DFT (PBEsol) run on AlGa2As3 (I-4m2, No. 119), neutral point defect V_Ga, 30-site supercell (remark: doubtful: the moment doesn't fit the electron count, so bands are partly filled on this k-mesh) finished: net spin magnetic moment per cell = 0.753 μ_B, maximum spin magnetic moment on a single atom = 0.043 μ_B
vdW-DF2 run on PbCaBa (Pnma, No. 62), point defect Bi_Pb, 1 out of 8 (remark: doubtful) finished: net spin magnetic moment per cell = 0.446 μ_B, maximum spin magnetic moment on a single atom = 0.007 μ_B
BEEF-vdW run on CuSiO3 (Pmma, No. 51), point defect Sn_Si, 1 out of 6 (remark: not the ground state; doubtful: it relaxed to a cell whose proportions differ from the given one's by over 8%) finished: net spin magnetic moment per cell = 3.024 μ_B, maximum spin magnetic moment on a single atom = 0.607 μ_B
DFT (PBEsol) run on MoO3 (Pnna), N substituting for O (next to 2 Mo), 1 in 24 finished: net spin magnetic moment per cell = 1 μ_B, maximum spin magnetic moment on a single atom = 0.525 μ_B
mBEEF run on AgBiW2O8 (C2/m), neutral W vacancy (4-fold site), 24-atom cell finished: net spin magnetic moment per cell = 2.001 μ_B, maximum spin magnetic moment on a single atom = 0.384 μ_B
mTASK run on Cs2CaCl2I2 (I4/mmm), S substituting for Cl, 1 in 10 finished: net spin magnetic moment per cell = 1 μ_B, maximum spin magnetic moment on a single atom = 0.535 μ_B
DFT (PBEsol) run on CaSr2NAs (Imma, No. 74), point defect C_As, 1 out of 6 finished: net spin magnetic moment per cell = 0.927 μ_B, maximum spin magnetic moment on a single atom = 0.582 μ_B
TASK run on PtMnBaO6 (P312, No. 149), neutral point defect H_i, 27-site supercell finished: net spin magnetic moment per cell = 4.003 μ_B, maximum spin magnetic moment on a single atom = 2.951 μ_B
r2SCAN meta-GGA run on Ga4In3P5As2 (Cm, No. 8), neutral point defect P_In (site 3 of 3), 42-site supercell finished: net spin magnetic moment per cell = 0.000 μ_B, maximum spin magnetic moment on a single atom = 0.000 μ_B
DFT (PBEsol) run on Cu2SrO2 (Fddd, No. 70), point defect Se_Cu, 1 out of 12 finished: net spin magnetic moment per cell = 0.911 μ_B, maximum spin magnetic moment on a single atom = 0.150 μ_B
DFT (PBEsol) run on Rb2PdI6 (I4/m), neutral I vacancy (5-fold site), 36-atom cell finished: net spin magnetic moment per cell = 1 μ_B, maximum spin magnetic moment on a single atom = 0.300 μ_B
HSE06 hybrid DFT run on chalcostibite CuSbS2, point defect W_Cu, 1 out of 8 finished: net spin magnetic moment per cell = 1 μ_B, maximum spin magnetic moment on a single atom = 0.595 μ_B
DFT (PBEsol) run on RuLaBa2O6 (R-3, No. 148), point defect Al_Ru, 1 out of 4 (remark: not the ground state) finished: net spin magnetic moment per cell = 7 μ_B, maximum spin magnetic moment on a single atom = 1.258 μ_B
r2SCAN meta-GGA run on CoMgF5 (C2/c, No. 15), neutral point defect V_F (site 3 of 3), 28-site supercell (remark: not the ground state) finished: net spin magnetic moment per cell = 15 μ_B, maximum spin magnetic moment on a single atom = 3.134 μ_B
r2SCAN meta-GGA run on θ-Al2O3 (C2/m, No. 12), point defect Re_Al (4-fold site), x_Re = 4.17% finished: net spin magnetic moment per cell = 2 μ_B, maximum spin magnetic moment on a single atom = 1.076 μ_B
DFT-LDA run on Ga3P2As (P6_3mc, No. 186), neutral point defect V_P (site 1 of 2), 36-site supercell (remark: doubtful) finished: net spin magnetic moment per cell = 0.000 μ_B, maximum spin magnetic moment on a single atom = 0.000 μ_B